Simulation summary

crystal & space group & theory & result \\
\hline
Ag$_{3}$HgO$_{4}$V & R3m & r²SCAN & calculated band gap 2.61 eV \\
AlBaSi$_{5}$ & Pnma & a learned potential, on a structure that the potential relaxed and DFT didn't & volume by a learned potential, on a structure that it relaxed and DFT didn't 20.63 Å³ per atom; formation energy by a learned potential, on a structure that it relaxed and DFT didn't -0.175 eV per atom; energy above rivals by a learned potential, on a structure that it relaxed and DFT didn't 48 meV per atom \\